Calculated properties

Calculations on AlLaN4Sc2 (#160) with rVV10 yield an electronic DOS in a window of about ±0.2 eV centered on the Fermi energy of 0.036 states/eV per atom.